First-principles data

Crystal  Symmetry  Case  Theory  Result  measured
KCa7GaSn6Te7O42  P1  -  r²SCAN+rVV10  E_form -1.99 eV/atom  -
Nb-Co-Al compound Nb2CoAl3  P4332  -  DFT-r2SCAN  E_form -0.49 eV/atom  -
K7LiPb8O12  P1  -  DFT-r2SCAN  ρ 5.87 g/cc; E_hull (compound itself excluded from the hull) 27 meV per atom; cohesive energy per atom 3.68 eV/atom  -
Ta4BeSi3As4  P-42m  -  r²SCAN, quasi-harmonic to first order  mean linear thermal expansion coefficient at 300 K from r2SCAN 7.3 ×10⁻⁶ K⁻¹; r²SCAN mean coefficient of linear thermal expansion (CLTE) between 300 and 1000 K 8.0 ×10⁻⁶ K⁻¹; r2SCAN Grüneisen parameter γ at 300 K 1.53; constant-volume thermal pressure coefficient at 300 K from the r2SCAN functional 3.59 MPa/K; r2SCAN a-axis CTE at 300 K 7.6 ×10⁻⁶ K⁻¹; coefficient of thermal expansion αb in the b direction at 300 K calculated with r2SCAN 7.6 ×10⁻⁶ K⁻¹  -
Ga32As8P23N  P-42m  gap: HSE06, wavelength: 589, thickness: 500  r²SCAN with independent particles and HSE06's gap  variation of the optical absorption onset with polarisation 0.22 eV; absorption coefficient at 589 nm 1.13 per μm; theoretical maximum solar cell efficiency for a film 500 nm thick 21.9 %; high-frequency dielectric constant ε∞ in the independent-particle approximation 9.20  -
BaIr2Zn3  P6/mmm  -  DFT-r2SCAN  bulk elastic modulus 108 GPa  -
cubic CuFe2O4  Fd-3m  -  DFT-r2SCAN  bulk elastic modulus 166 GPa  -
Sr3BeO4  R-3c  -  r²SCAN+rVV10  computed E_gap 3.83 eV  -
NaPb14GdTe24 (sodium lead gadolinium telluride)  P1  -  r²SCAN+rVV10  mean atomic volume 33.8 Å³/atom  -
CdTe2 (cadmium telluride)  Pa-3  -  r²SCAN+rVV10  net spin moment 0.00 Bohr magnetons per atom  -
Pd4AgTl3  P4/mmm  -  DFT-r2SCAN  net spin moment 0.00 Bohr magnetons per atom  -
PbLa3Sb4S12  P1  -  r²SCAN+rVV10  mean atomic volume 24.6 Å³/atom  -
Mg4NiRh6As6  I-4m2  -  DFT-r2SCAN  ρ 7.78 g/cc; E_hull (compound itself excluded from the hull) -2 meV per atom; cohesive energy per atom 4.28 eV/atom; DOS(EF) 0.36 per eV per atom  -
Ta-Pt compound Ta3Pt2  I4/mmm  -  DFT-r2SCAN  mean atomic volume 16.9 Å³/atom  -
Cs3Ir6Ge5Si  Imm2  -  DFT-r2SCAN  mean atomic volume 24.9 Å³/atom  -
Y8Al3AsO19  P21  -  DFT-r2SCAN  E_form -3.49 eV/atom  -
GaTeI  Pnnm  -  DFT-r2SCAN  ρ 4.75 g/cc; E_hull (compound itself excluded from the hull) -30 meV per atom; cohesive energy per atom 2.63 eV/atom  GaTeI (phase not stated): density = 4.75 g/cm³
Bi(HSeO3)(SeO3)  Cc  -  DD-RSH-CAM with spin-orbit coupling  computed DD-RSH-CAM minimum direct gap minus fundamental gap 0.19 eV  -
Mg-Ti-Pd-Au compound Mg2Ti3Pd17Au6  R-3m  -  DFT-r2SCAN  ρ 12.20 g/cc; E_hull (compound itself excluded from the hull) 27 meV per atom; cohesive energy per atom 4.31 eV/atom; DOS(EF) 0.41 per eV per atom  -
NdRuHgSi (neodymium ruthenium mercury silicide)  P4/nmm  -  DFT-r2SCAN  ρ 8.93 g/cc; DOS(EF) 0.495 per eV per atom  -
Th-Zr-Ni-Sn compound Th3ZrNi4Sn4  P-43m  -  r²SCAN+rVV10  E_form -0.69 eV/atom  -
ZnTiN2  Pna21  -  the study of doping limits (r²SCAN, against HSE06's band edges)  p-type Fermi level limit above Ev 1.55 eV; n-type doping limit below the CBM 0.91 eV  -
LaDyO2Cl2  Pmma  -  r²SCAN+rVV10  E_form -3.56 eV/atom  -
ordered Hg0.75Zn0.25Se  I-42m  -  r²SCAN+rVV10  ρ 7.50 g/cc; E_hull (compound itself excluded from the hull) 24 meV per atom; cohesive energy per atom 2.20 eV/atom  -
Ta-Co-Au compound Ta3Co2Au2  I4/mmm  (0 0 1) slab, slab: large  DFT-r2SCAN  E_ads(F) from r2SCAN 0.18 eV  -
NaNO3  R-3  -  r²SCAN+rVV10  computed E_gap 3.07 eV  -
Ba16CuAl6NbSb8S40  Cm  -  HSEsol  E_form -1.53 eV/atom  -
Ba6Ti4O13(O2)  Pmma  -  r²SCAN+rVV10  E_form -3.28 eV/atom  -
K2Bi(BO3)(CO3)  R-3m  -  r²SCAN+rVV10  net spin moment 0.00 Bohr magnetons per atom  -
Sn7Nb4O24 (tin niobium oxide)  C2/m  -  DFT-r2SCAN  computed lowest direct bandgap 2.70 eV  -
CrS2  P-3m1  (0001) surface  r²SCAN+rVV10  electron work function 6.51 eV  -
TaWTcC2N  Amm2  -  DFT-PBEsol  net spin moment 0.00 Bohr magnetons per atom  -